Crystal, Symmetry, Functional, Shear modulus [GPa], Young's modulus [GPa], experiment
Sr3Ni2O5 (strontium nickel oxide), "Immm, No. 71", r2SCAN+U, 76, 189, -
Y2TiNb3N8, Cm, r2SCAN, 150, 372, -
YAlF6 (yttrium aluminum fluoride), "Fm-3m, No. 225", r2SCAN, 44, 115, -
Nd4O5Se, "P-3m1, No. 164", r2SCAN+rVV10, 53, 140, -
Ni2Be3Si (nickel beryllium silicide), "P31m, No. 157", r2SCAN, 76.5, 201, -
BaThP2 (barium thorium phosphide), "R-3m, No. 166", r2SCAN, 41, 101, -
Ba11InSb2As7, "Iba2, No. 45", r2SCAN+rVV10, 21, 51, -
Zn2SnSeSCl4, "Pmm2, No. 25", r2SCAN+rVV10, 12, 30, -
Ti3Nb3Sb2 (titanium niobium antimonide), "R32, No. 155", r2SCAN+rVV10, 50, 136, -
AuSbSe, Pca21, r2SCAN+D4, 15, 40, -
magnesium aluminate (MgAl2O4), "P4122, No. 91", r2SCAN, 132, 328, "MgAl2O4 (Fd-3m): shear modulus = 112 GPa (ceramic, 298 K, extrapolated to zero porosity); MgAl2O4 (spinel, Fd-3m): Young's modulus = 240 GPa (ceramic, sintered, 3-10% porosity)"
Ni3ZnSi2 (nickel zinc silicide), "P6/mmm, No. 191", r2SCAN, 92, 233, -
Ge4Te5, "P-3m1, No. 164", r2SCAN, 13, 32, -
RuO2H, "P21, No. 4", r2SCAN, 98, 256, -
intermetallic K2TlBi, "Fm-3m, No. 225", r2SCAN+rVV10, 12, 30, -
Mg12Se2S21, "P3, No. 143", PBEsol, 35, 88, -